Calculated properties

Calculations on orthorhombic CO2 (carbon dioxide) (Pbcn, orthorhombic) (at 6 GPa) with LDA (remark: doubtful) yield a hole effective mass m_h* harmonically averaged over directions of 1.916 mₑ.

Calculations on monoclinic AuNaCaGeS4 (C2, monoclinic) with GGA-PBEsol yield a hole effective mass m_h* harmonically averaged over directions of 0.891 mₑ.

Calculations on hexagonal AlRbSbH (P63mc, hexagonal) with r²SCAN yield a hole effective mass m_h* harmonically averaged over directions of 0.279 mₑ, an arithmetic mean of the Voigt and Reuss shear moduli of 18.97 GPa, a modulus of elasticity (Hill average) of 46.65 GPa, an elastic stiffness c11 of 65.24 GPa and an elastic stiffness c12 of 23.65 GPa.

Calculations on rhombohedral CdPb3Se2Te2 (R-3m, rhombohedral) with r²SCAN yield a hole effective mass m_h* harmonically averaged over directions of 0.341 mₑ.

With GGA-PBEsol, we obtain for triclinic PbCdCs2O4 (P-1, triclinic) (remark: doubtful) a hole effective mass m_h* harmonically averaged over directions of 1.992 mₑ.

Calculations on monoclinic Ca2Ge4Se3S3 (P2/m, monoclinic) (on the lattice of Ca2Sn4Se3S3) with r²SCAN yield a hole effective mass m_h* harmonically averaged over directions of 0.246 mₑ.

Calculations on A-type Y2O3 (P-3m1) (-3.6% uniaxial strain along [1-100]) with r²SCAN yield a hole effective mass m_h* harmonically averaged over directions of 0.945 mₑ, an E(ε) − E(0) of 6.110 meV/atom and a stress along the uniaxial loading direction (positive for tension) of -4.191 GPa.

With r²SCAN, we obtain for WTeO6 (Cmmm) (-1.6% biaxial strain in the (100) plane) (remark: doubtful) a hole effective mass m_h* harmonically averaged over directions of 1.642 mₑ.

Calculations on trigonal W3MoS7Te (P3m1, trigonal) with GFN1-xTB (tight binding) (remark: doubtful: it relaxed to a cell whose proportions differ from the given one's by over 8%) yield a hole effective mass m_h* harmonically averaged over directions of 1.086 mₑ, an arithmetic mean of the Voigt and Reuss shear moduli of 38.87 GPa, a modulus of elasticity (Hill average) of 97.46 GPa, an elastic stiffness c11 of 200.1 GPa and an elastic stiffness c12 of 27.63 GPa.

With TASK, we obtain for MgS (R3m) a hole effective mass m_h* harmonically averaged over directions of 0.891 mₑ.

With vdW-DF3-opt1, we obtain for trigonal Ba2H3Br (P-3m1, trigonal) (remark: doubtful) a hole effective mass m_h* harmonically averaged over directions of 0.358 mₑ.

Calculations on monoclinic Zn3HgSSe3 (Cm, monoclinic) (-1.2% biaxial strain in the (001) plane) with GGA-PBEsol yield a hole effective mass m_h* harmonically averaged over directions of 0.162 mₑ, an E(ε) − E(0) of 1.991 meV/atom and a direction-averaged in-plane stress σ_ip (positive for tension) of -1.066 GPa.

Calculations on PbH3BrClF (Pnma) with SOGGA11 yield a hole effective mass m_h* harmonically averaged over directions of 3.602 mₑ.

Calculations on KH2PO3S (Cm) (+3% biaxial strain in the (001) plane, other dimensions held) with LAK yield a hole effective mass m_h* harmonically averaged over directions of 6.770 mₑ, an E(ε) − E(0) of 4.886 meV/atom and a direction-averaged in-plane stress σ_ip (positive for tension) of 2.176 GPa.

Calculations on Hf2GeSiO8 (P-4m2) (+1.5% biaxial strain in the (001) plane) with LDA yield a hole effective mass m_h* harmonically averaged over directions of 2.977 mₑ.

Calculations on orthorhombic MnCsFrF5 (Pmmm, orthorhombic) with r2SCAN+rVV10 (remark: doubtful) yield a hole effective mass m_h* harmonically averaged over directions of 2.677 mₑ.